| formula | space group | functional | remark | magnetic moment per atom [Bohr magnetons per atom] |
|---|---|---|---|---|
| silver monoiodide | Pnma, No. 62 | HSE06+D3 | - | 0.0 |
| Nb4FeGa | P4/mcc, No. 124 | r²SCAN | - | 0.0 |
| Li3La3RuPd2 | P-62m, No. 189 | BEEF-vdW | - | 0.0 |
| TlSr2OsMo2O12 | C2/c, No. 15 | r²SCAN | the magnetic order is undecided | 0.1 |
| VOF3 | Cmc21 | r2SCAN+rVV10 | - | 0.0 |
| GeB2O4 | Pbcn | r²SCAN | - | 0.0 |
| CaNdAlO4 | Pnma, No. 62 | HSE06 | 4f moments left out | 0.0 |
| MoCoAl | F-43m, No. 216 | r²SCAN | - | 0.0 |
| calcium thiosilicate | Pnma, No. 62 | HSE06 | - | 0.0 |
| YAgSn2 | P4/mmm, No. 123 | r²SCAN | - | 0.0 |
| Sc2NbAlC2 | P63/mmc | revTPSS | - | 0.0 |
| MnRh3GaSi | P3m1, No. 156 | r²SCAN | - | 0.8 |
| In2(CN2)3 | P312, No. 149 | r²SCAN | - | 0.0 |
| Ca4Bi2S7 | R-3m, No. 166 | HSE06+D3 | - | 0.0 |
| InSn4Bi | C2/m | r²SCAN | - | 0.0 |
| Li2CdSnS4 | C2/m, No. 12 | r2SCAN+rVV10 | - | 0.0 |